[PBEsol+D3] AsBaCaF, (101)-cut slab, ≈8-Å-thick layer, indices in the ordered crystal's lattice basis: ionization energy = 3.0 eV